DFT results

BaSnGe₃O₉ in P6̄c2, No. 188
functional: r2SCAN+rVV10
enthalpy of formation: -2.13 eV/atom

La6Mn4Co9Sb in I4/mcm
functional: DFT (r2SCAN)
enthalpy of formation: -0.21 eV/atom

EuAu₂Si₂ in I4/mmm, No. 139
functional: DFT (PBE)
enthalpy of formation: -0.57 eV/atom

Cd₃Si₈P₈Br₆ in P312, No. 149
functional: r2SCAN+rVV10
enthalpy of formation: -0.47 eV/atom

Ge in P-6m2
functional: DFT (r2SCAN)
enthalpy of formation: 0.12 eV/atom

Li5TlO3 in P3m1
functional: r2SCANh
enthalpy of formation: -1.71 eV/atom

K₂CoF₆ in Fm3̄m, No. 225
functional: hybrid DFT (HSE06)
enthalpy of formation: -2.43 eV/atom

Be2NBr in Pna21
functional: DFT (PBE)
enthalpy of formation: -0.81 eV/atom